Calculated properties

Within PBEsol, the (010) surface of Mg2SiO4 (Fddd) (7.0-Å-thick slab) is found to have an ionization potential (IP) of 7.15 eV.